Calculated properties

| Compound | Symmetry | Case | Method | Remark | Result |
|---|---|---|---|---|---|
| W(110)/monoclinic HfO₂(010)/W(110) with an excess of 5.6 O atoms nm⁻² | - | O atom (bonded to 1 W at 2.10 Å and 2 Hf at 2.13 to 2.17 Å; 2.5 Å from the defect's centre; 2.2 Å into the monoclinic HfO2(010) from the electrode's outer plane) at an O vacancy (3.9 Å into the monoclinic HfO2(010) from the electrode's outer plane) in a stack | r2SCAN ΔSCF | atoms' shifts narrowly missed their lab check; one small model of the interface; includes a wider rearrangement of the stack | core-level O 1s binding-energy shift (relative to the same atom without the defect) -0.85 eV |
| Al₂O₃ on InGa₃Zn₂O₈ (both amorphous) | - | added O atom (bonded to 1 Al at 1.77 Å and 2 Ga at 1.97 to 2.01 Å; 0.8 Å into the amorphous InGa3Zn2O8 from the interface) at interstitial O (charge -2; 0.8 Å into the amorphous InGa3Zn2O8 from the interface) in a stack | r2SCAN ΔSCF on HSE06 geometries | atoms' shifts narrowly missed their lab check; one small model of the interface; includes a wider rearrangement of the stack; atoms move off their sites | core-level O 1s binding-energy shift (relative to the mean line inside the amorphous InGa3Zn2O8 without the defect) -0.69 eV |
| amorphous In-Ga-Zn-O (In:Ga:Zn = 1:3:2) | - | O atom (neighbours Ga at 1.93 Å (which has 5 O), Ga at 1.99 Å (5 O), Ga at 2.03 Å (4 O), In at 2.28 Å (5 O); 2.35 Å from the defect) at an O vacancy (charge 0; the missing O was bonded to 1 In and 2 Ga; nearest metals Ga at 1.6 Å, Ga at 1.8 Å, In at 2.5 Å, Ga at 3.0 Å and Zn at 3.2 Å) | r2SCAN ΔSCF | not checked against measurements; a learned potential made the glass | core-level O 1s binding-energy shift (relative to its element's mean in the defect-free film) 0.19 eV |
| amorphous In-Ga-Zn-O (In:Ga:Zn = 4:1:1) | - | O atom (neighbours Ga at 1.88 Å (which has 4 O), Zn at 1.93 Å (4 O), Zn at 2.00 Å (4 O), In at 2.39 Å (6 O)), pristine structure from quench run 7 | LAK ΔSCF on r2SCAN geometries | not checked against measurements; a learned potential made the glass | core-level O 1s binding-energy shift (relative to its element's mean in the defect-free film) 0.11 eV |
| monoclinic HfO2 | P21/c | Sn on Hf's site next to Sn on Hf's site, charge -2, atom: O with 2 Sn at 1.98 to 2.17 Å and 1 Hf at 2.06 Å, 2.0 Å from the defect | HSE06 ΔSCF on r2SCAN geometries | such values missed their lab check | core-level O 1s binding-energy shift (relative to the same site in the perfect crystal) -0.61 eV; core-level O 1s binding-energy shift (relative to the mean over O's sites in the perfect crystal) -0.87 eV |
| Al₂O₃ on InGaZnO₄ (both amorphous) | - | O atom (bonded to 1 Al at 1.77 Å, 1 Ga at 1.94 Å and 1 In at 2.19 Å; 2.3 Å from the defect's centre; 0.2 Å into the amorphous InGaZnO4 from the interface) at an O vacancy (charge 0; 0.2 Å into the amorphous InGaZnO4 from the interface) in a stack | r2SCAN ΔSCF on HSE06 geometries | atoms' shifts narrowly missed their lab check; one small model of the interface | core-level O 1s binding-energy shift (relative to the same atom without the defect) -0.12 eV |
| amorphous In-Ga-Zn-O (In:Ga:Zn = 3:2:1) | - | O atom (neighbours Ga at 1.91 Å (which has 5 O), In at 2.12 Å (6 O), In at 2.22 Å (6 O), In at 2.45 Å (6 O)), pristine structure from quench run 7 | LAK ΔSCF on r2SCAN geometries | not checked against measurements; a learned potential made the glass | core-level O 1s binding-energy shift (relative to its element's mean in the defect-free film) -0.18 eV |
| La₂O₃ on HfO₂ (both amorphous) | - | O atom (bonded to 3 La at 2.31 to 2.36 Å; 3.9 Å from the defect's centre; 6.3 Å into the amorphous La2O3 from the interface) at an O vacancy (charge +2; 3.5 Å into the amorphous La2O3 from the interface) in a stack | PBEsol ΔSCF on HSE06 geometries | atoms' shifts narrowly missed their lab check; one small model of the interface; includes a wider rearrangement of the stack | core-level O 1s binding-energy shift (relative to the mean line inside the amorphous La2O3 without the defect) 0.02 eV; initial-state part of the O 1s shift (relative to the mean line inside the amorphous La2O3 without the defect) 0.07 eV; final-state (screening) part of the O 1s shift (relative to the mean line inside the amorphous La2O3 without the defect) -0.05 eV |
| amorphous In-Ga-O with In:Ga = 1:2 | - | O atom (of a hydroxyl; neighbours Ga at 2.01 Å (which has 5 O), In at 2.20 Å (6 O); H at 0.973 Å; 0.97 Å from the defect) at interstitial H (charge -1; as a hydroxyl; nearest metals Ga at 2.4 Å, Ga at 2.6 Å, In at 2.7 Å, Ga at 2.9 Å and In at 2.9 Å) | HSE06 ΔSCF on r2SCAN geometries | a learned potential made the glass; metals trap two of the electrons, and in HSE06 such forms are almost never as stable as charge +1; includes a lasting rearrangement of the glass; without the cell's charged background, about 0.2 eV higher per unit of positive charge | core-level O 1s binding-energy shift (relative to its element's mean in the defect-free film) 1.05 eV |
| amorphous Al2O3 on amorphous In3GaZn2O8 | - | O atom (bonded to 3 Al at 1.74 to 1.84 Å; 2.9 Å from the defect's centre; 1.6 Å into the amorphous Al2O3 from the interface) at an O vacancy with added 2 F (charge 0; 0.7 Å into the amorphous In3GaZn2O8 from the interface) in a stack | r2SCAN ΔSCF on HSE06 geometries | atoms' shifts narrowly missed their lab check; one small model of the interface | core-level O 1s binding-energy shift (relative to the same atom without the defect) -0.59 eV |
| amorphous Ga-Zn oxide (Ga:Zn = 1:5) | - | O atom (neighbours Zn at 1.91 Å (which has 4 O), Zn at 1.92 Å (4 O), Zn at 1.92 Å (4 O), Zn at 2.41 Å (4 O); 2.79 Å from the defect) at interstitial H (charge -1; as H on metal; nearest metals Zn at 1.6 Å, Zn at 1.6 Å, Zn at 2.8 Å, Zn at 2.9 Å and Zn at 3.2 Å) | HSE06 ΔSCF on r2SCAN geometries | not checked against measurements; a learned potential made the glass; usually not the lowest form at this charge; includes a lasting rearrangement of the glass; without the cell's charged background, about 0.2 eV higher per unit of positive charge | core-level O 1s binding-energy shift (relative to its element's mean in the defect-free film) -0.61 eV |
| amorphous Ga-Zn-O with Ga:Zn = 1:1 | - | O atom (of a hydroxyl; neighbours Zn at 2.06 Å (which has 5 O), Zn at 2.08 Å (4 O), Ga at 2.09 Å (5 O); H at 0.974 Å; 0.97 Å from the defect) at interstitial H (charge -1; as a hydroxyl; nearest metals Zn at 2.5 Å, Ga at 2.6 Å, Ga at 2.6 Å, Zn at 2.7 Å and Zn at 2.9 Å) | r2SCAN ΔSCF | a learned potential made the glass; metals trap two of the electrons; without the cell's charged background, about 0.2 eV higher per unit of positive charge | core-level O 1s binding-energy shift (relative to its element's mean in the defect-free film) 0.73 eV |
| amorphous In-Ga-Zn-O (In:Ga:Zn = 2:1:3) | - | O atom (neighbours Zn at 1.94 Å (which has 4 O), In at 2.14 Å (5 O), In at 2.18 Å (6 O), In at 2.32 Å (4 O); 3.45 Å from the defect) at an O vacancy holding one H (charge -1; as H on metal; the missing O was bonded to 2 In and 2 Zn; nearest metals Zn at 1.5 Å, In at 1.7 Å, Zn at 2.1 Å, In at 2.5 Å and In at 3.5 Å) | r2SCAN ΔSCF | not checked against measurements; a learned potential made the glass; it may ionize in a larger cell; metals trap two of the electrons, and in HSE06 such forms are almost never as stable as charge +1; without the cell's charged background, about 0.2 eV higher per unit of positive charge | core-level O 1s binding-energy shift (relative to its element's mean in the defect-free film) 0.00 eV |
| amorphous In-Zn-O with In:Zn = 1:3 | - | O atom (neighbours Zn at 1.94 Å (which has 4 O), Zn at 1.99 Å (4 O), Zn at 2.06 Å (4 O), Zn at 2.07 Å (4 O); 3.94 Å from the defect) at an O vacancy (charge 0; the missing O was bonded to 4 Zn; nearest metals Zn at 1.2 Å, Zn at 1.5 Å, Zn at 2.6 Å, Zn at 3.0 Å and Zn at 3.0 Å) | r2SCAN ΔSCF | not checked against measurements; a learned potential made the glass; it may ionize in a larger cell; includes a lasting rearrangement of the glass | core-level O 1s binding-energy shift (relative to its element's mean in the defect-free film) 0.15 eV |
| SiO₂ on (112̄0) 4H-SiC | - | O atom (bonded to 2 Si at 1.58 to 1.59 Å with an angle of 161°; 4.7 Å from the defect's centre; 4.9 Å into the amorphous SiO2 from the interface) at an O vacancy (charge 0; 2.0 Å into the amorphous SiO2 from the interface) in a stack | r2SCAN ΔSCF on HSE06 geometries | atoms' shifts narrowly missed their lab check; one small model of the interface | core-level O 1s binding-energy shift (relative to the mean line inside the amorphous SiO2 without the defect) -0.04 eV |
| C-type scandium(III) oxide | - | Zr_Sc-Al_Sc associate, charge -1, on the Sc site with 6 O at 2.12 Å and the Sc site with 6 O at 2.08 to 2.16 Å, atom: O with 1 Al at 1.99 Å, 2 Sc at 2.12 to 2.18 Å and 1 Zr at 2.22 Å, 2.0 Å from the defect | HSE06 ΔSCF on r2SCAN geometries | such values missed their lab check | core-level O 1s binding-energy shift (relative to the perfect crystal) -0.20 eV |
| Si(001)–Al₂O₃ interface | - | O atom (bonded to 3 Al at 1.79 to 1.93 Å; 2.5 Å from the defect's centre; 4.6 Å into the amorphous Al2O3 from the interface) at an O vacancy (charge 0; 4.3 Å into the amorphous Al2O3 from the interface) in a stack | HSE06 ΔSCF | atoms' shifts narrowly missed their lab check; one small model of the interface | core-level O 1s binding-energy shift (relative to the same atom without the defect) 0.07 eV |
| hydroxylated hexagonal La2O3(0001), with 10.0 OH per nm² | - | surface O atom (bonded to H and 3 La, and to Mo of the adsorbate; donating an H bond to Cl; 0.1 Å below the adsorbate-free surface's top heavy atom) beside intact adsorbed MoO2Cl2, coverage 0.83 per nm² | HSE06 ΔSCF on r2SCAN+rVV10 geometries | its lab check passed, but had no case like this; one of several forms of this termination; the surface is metastable, as it has a lower form; partly dissociated, with a bond stretched by over 18%; the substrate's O line converged slowly; a bond of the surface opens; a little less sure, as it converged slowly | core-level O 1s binding-energy shift (relative to the substrate's own line) 2.53 eV |
| amorphous In-Ga-Zn oxide (In:Ga:Zn = 2:1:1) | - | O atom (neighbours Zn at 1.85 Å (which has 4 O), Zn at 1.97 Å (4 O), In at 2.19 Å (5 O), Zn at 2.28 Å (5 O); 2.81 Å from the defect) at an O vacancy with one H 2.2 Å away (charge -1; as H on metal; the missing O was bonded to 1 In and 2 Ga; the metals nearest to the vacant site are Ga at 1.0 Å, Ga at 1.8 Å, In at 2.7 Å, In at 3.0 Å and Zn at 3.4 Å) | LAK ΔSCF on r2SCAN geometries | not checked against measurements; a learned potential made the glass; metals trap two of the electrons, and in HSE06 such forms are almost never as stable as charge +1; without the cell's charged background, about 0.2 eV higher per unit of positive charge | core-level O 1s binding-energy shift (relative to its element's mean in the defect-free film) -0.27 eV |
| amorphous In-Zn-O with In:Zn = 1:1 | - | O atom (neighbours Zn at 2.04 Å (which has 3 O), In at 2.10 Å (6 O), In at 2.15 Å (5 O); 2.36 Å from the defect) at an O vacancy with one H 2.2 Å away (charge -1; as H on metal; the missing O was bonded to 2 In and 1 Zn; the metals nearest to the vacant site are Zn at 1.7 Å, In at 1.7 Å, In at 1.9 Å, Zn at 3.1 Å and Zn at 3.5 Å) | HSE06 ΔSCF on r2SCAN geometries | not checked against measurements; a learned potential made the glass; it may ionize in a larger cell; metals trap two of the electrons, and in HSE06 such forms are almost never as stable as charge +1; without the cell's charged background, about 0.2 eV higher per unit of positive charge | core-level O 1s binding-energy shift (relative to its element's mean in the defect-free film) -0.57 eV |
| HfO₂ on InGaZnO₄ (both amorphous) | - | O atom (bonded to 3 Ga at 1.87 to 1.92 Å; 3.0 Å from the defect's centre; 4.6 Å into the amorphous InGaZnO4 from the other interface) at an O vacancy (charge +2; 6.5 Å into the amorphous InGaZnO4 from the interface) in a stack | r2SCAN ΔSCF on HSE06 geometries | atoms' shifts narrowly missed their lab check; one small model of the interface | core-level O 1s binding-energy shift (relative to the mean line inside the amorphous InGaZnO4 without the defect) 1.32 eV |
| m-HfO₂(001) between two Ti₃AlC(001) contacts | - | O atom (bonded to 2 Hf at 2.02 to 2.05 Å and 1 Y at 2.27 Å; bonded to the added Y; 4.8 Å into the monoclinic HfO2(001) from the electrode's outer plane) at Y on Hf's site (2.9 Å into the monoclinic HfO2(001) from the electrode's outer plane) in a stack | PBEsol ΔSCF on r2SCAN geometries | atoms' shifts narrowly missed their lab check; one small model of the interface; the stack's own moments are left out | core-level O 1s binding-energy shift (relative to the same atom without the defect) -0.26 eV; initial-state part of the O 1s shift (relative to the same atom without the defect) -0.33 eV; final-state (screening) part of the O 1s shift (relative to the same atom without the defect) 0.07 eV |
| HfZrO4 | Pc | La on Hf's site next to N on O's site, polar orthorhombic phase, Hf and Zr in alternate (001) planes, charge 0, on the O site with 2 Hf at 2.12 to 2.24 Å and 2 Zr at 2.15 to 2.26 Å, atom: O with 2 Zr at 2.12 to 2.25 Å, 1 Hf at 2.16 Å and 1 La at 2.44 Å, 2.4 Å from the defect | HSE06 ΔSCF on r2SCAN geometries | such values missed their lab check | core-level O 1s binding-energy shift (relative to the same site in the perfect crystal) -0.39 eV; core-level O 1s binding-energy shift (relative to the mean over O's sites in the perfect crystal) -0.14 eV |
| tetragonal stannous oxide | - | Va_O-Na_Sn associate, charge +1, atom: O with 3 Sn at 2.13 to 2.18 Å and 1 Na at 2.27 Å, 2.3 Å from the defect | HSE06 ΔSCF on r2SCAN geometries | such values missed their lab check | core-level O 1s binding-energy shift (relative to the perfect crystal) -0.06 eV |
| amorphous In-Ga-O with In:Ga = 3:1 | - | O atom (of those within 4 Å) whose 1s level changes most at an O vacancy holding one H (charge -1; with two electrons trapped on metals) | r2SCAN ΔSCF | not checked against measurements; a learned potential made the glass; without the cell's charged background, about 0.2 eV higher per unit of positive charge; most sites may ionize in a larger cell; some sites aren't minima in HSE06; some sites include a lasting rearrangement of the glass; most sites are probably less stable than at charge +1 | core-level O 1s binding-energy shift (relative to its element's mean in the defect-free film, mean over 18 sites) -0.28 eV; core-level O 1s binding-energy shift (relative to its element's mean in the defect-free film, lowest of 18 sites) -0.87 eV; core-level O 1s binding-energy shift (relative to its element's mean in the defect-free film, highest of 18 sites) 0.47 eV; core-level O 1s binding-energy shift (relative to its element's mean in the defect-free film, mean over the 5 sites where it's bonded to 2 In and 1 Ga) -0.10 eV; core-level O 1s binding-energy shift (relative to its element's mean in the defect-free film, mean over the 7 sites where it's bonded to 3 In) -0.63 eV; core-level O 1s binding-energy shift (relative to its element's mean in the defect-free film, mean over the 3 sites where it's bonded to 3 In and 1 Ga) -0.05 eV |
| amorphous Ga-Zn-O with Ga:Zn = 2:1 | - | O atom (of a hydroxyl; neighbours Zn at 2.03 Å (which has 4 O), Ga at 2.04 Å (5 O), Zn at 2.15 Å (4 O); H at 0.970 Å; 0.97 Å from the defect) at interstitial H (charge -1; as a hydroxyl; nearest metals Ga at 2.4 Å, Zn at 2.4 Å, Zn at 2.5 Å, Ga at 3.0 Å and Ga at 3.4 Å) | r2SCAN ΔSCF | a learned potential made the glass; metals trap two of the electrons; includes a lasting rearrangement of the glass; without the cell's charged background, about 0.2 eV higher per unit of positive charge | core-level O 1s binding-energy shift (relative to its element's mean in the defect-free film) 1.86 eV |
| interface model of orthorhombic Hf₀.₅Zr₀.₅O₂(100) on a-SiO₂ | - | O atom (bonded to 1 Si at 1.62 Å, 1 Hf at 2.14 Å and 1 Zr at 2.22 Å; 2.6 Å from the defect's centre; at the interface) at an O vacancy with added N (charge -1; 0.3 Å into the orthorhombic Hf0.5Zr0.5O2 from the interface) in a stack | r2SCAN ΔSCF on HSE06 geometries | atoms' shifts narrowly missed their lab check; one small model of the interface; the alloy is an ordered stand-in | core-level O 1s binding-energy shift (relative to the mean line inside the orthorhombic Hf0.5Zr0.5O2 without the defect) 0.16 eV |
| Ru(0001)/a-SiO₂/Ru(0001) MIM structure with 1.1 added oxygen atoms per nm² | - | O atom (bonded to 1 Si at 1.58 Å and 1 La at 2.25 Å with an angle of 110°; bonded to the added La; 3.5 Å into the amorphous SiO2 from the electrode's outer plane) at La on Si's site (2.8 Å into the amorphous SiO2 from the electrode's outer plane) in a stack | r2SCAN ΔSCF | atoms' shifts narrowly missed their lab check; one small model of the interface | core-level O 1s binding-energy shift (relative to the same atom without the defect) -1.99 eV |
| β-Si3N4(0001) with 6.0 Si-H and 6.0 NH per nm² | - | O atom (in HO2; bonded to H and O; donating an H bond to N) of reacted O2 (turned into HO2 (with H from the slab, on Si)), adsorbed at a surface density of 0.67 × 10¹⁴ per cm² | r2SCAN ΔSCF on r2SCAN+rVV10 geometries | not checked against measurements; other products may be lower; less sure, as electrons probably drifted into a level that the hole pulls down | core-level O 1s binding-energy shift (relative to O bonded to 2 H in gaseous H2O) -2.51 eV; final-state (screening) part of the O 1s shift (relative to O bonded to 2 H in gaseous H2O) -3.33 eV |
| HfO₂ on In₃GaZn₂O₈ (both amorphous) | - | O atom (bonded to 1 H at 1.00 Å, 1 Ga at 2.02 Å and 2 In at 2.18 to 2.44 Å; bonded to the added H; 3.0 Å into the amorphous In3GaZn2O8 from the interface) at an O vacancy with added 2 H (charge +4; 2.1 Å into the amorphous In3GaZn2O8 from the interface) in a stack | HSE06 ΔSCF | atoms' shifts narrowly missed their lab check; one small model of the interface; includes a wider rearrangement of the stack; the passivant doesn't stay bonded at the defect | core-level O 1s binding-energy shift (relative to the mean line inside the amorphous In3GaZn2O8 without the defect) 2.53 eV |
| α-Al2O3 | R-3c | Ga on Al's site next to a vacancy of O, charge -2, atom: O with 3 Al at 1.82 to 1.90 Å and 1 Ga at 2.15 Å, 1.9 Å from the defect | r2SCAN ΔSCF | such values missed their lab check | core-level O 1s binding-energy shift (relative to the perfect crystal) -1.44 eV; initial-state part of the O 1s shift (relative to the perfect crystal) -1.05 eV; final-state (screening) part of the O 1s shift (relative to the perfect crystal) -0.39 eV |
| amorphous In-Ga-Zn-O (In:Ga:Zn = 1:1:4) | - | O atom (neighbours Ga at 1.85 Å (which has 4 O), Zn at 1.97 Å (3 O), In at 2.10 Å (5 O); 2.73 Å from the defect) at an O vacancy holding one H (charge +1; as H on metal; the missing O was bonded to 1 In and 2 Zn; nearest metals Zn at 1.7 Å, Zn at 1.7 Å, Zn at 2.8 Å, In at 3.0 Å and In at 3.3 Å) | HSE06 ΔSCF on r2SCAN geometries | not checked against measurements; a learned potential made the glass; includes a lasting rearrangement of the glass; without the cell's charged background, about 0.2 eV higher per unit of positive charge | core-level O 1s binding-energy shift (relative to its element's mean in the defect-free film) -0.49 eV |